Computed values

Hf1 Nb1 Si2 Ta1 W1 (Ama2)
functional: HSE06
density of electronic states g(E) within roughly 0.4 eV on either side of the Fermi level: 0.470 states/eV per atom

RbLi2CrO4 (I-42m), no spin
functional: PBEsol
density of electronic states g(E) within roughly 0.4 eV on either side of the Fermi level: 0.662 states/eV per atom
total energy with respect to the ferromagnetically initialized calculation: 256.0 meV per Cr atom

Al2 Au3 Ga1 Ta3 Zn3 (P-1)
functional: BEEF-vdW
density of electronic states g(E) within roughly 0.4 eV on either side of the Fermi level: 0.407 states/eV per atom

Co3 V1 (P6$_{3}$/mmc), +3% (0001) biaxial strain, out-of-plane dimension fixed
functional: HSE06
density of electronic states g(E) within roughly 0.4 eV on either side of the Fermi level: 0.361 states/eV per atom